DFT results

When V_O near the a-ZrO2/a-Al2O3 interface (0.0 Å into the amorphous Al2O3 from interface 1, at a site bonded to 2 Al + 1 Zr) is calculated with DFT-HSE06 (remark: one site in one model; the glass itself may hold the carrier; not converged with the cell's size; an unsure charge correction; a lower structure may be missing; this method missed its lab check; includes rebonding), the charge transition level above the a-ZrO2 VBM for +1 → +2, at the fixed geometry of the initial charge state is 3.27 eV, the lattice relaxation energy following the vertical +1 → +2 transition is 1.35 eV and the offset ΔQ of the potential energy minima in the configuration coordinate diagram, +2/+1 is 9.3 amu^½ Å.